According to DFT-HSE06, a neutral Sb interstitial in B6P2AsSb3 in P3m1 (48-atom cell) has a calculated E_LUMO − E_HOMO of 0.000 eV.

At the r²SCAN+D3(BJ) level, V_O⁰ (site 3 of 4) in monoclinic CuI2O6 in P2_1/m (36-atom supercell, elemental reference states) shows a defect formation enthalpy ΔHf of 1.94 eV.

At the DFT-r2SCAN level, a neutral Pt-on-Al antisite (next to 8 Rh) in Rh3PtAl4 in P4/mmm (32-atom cell) shows a density of states N(E) averaged over approximately EF ± 0.4 eV of 0.376 states/eV per atom.

At the SG4 level, orthorhombic PdAu2Al6 in Immm (remark: doubtful: it includes the strain energy of another functional's geometry) shows an E_f of -0.47 eV per atom.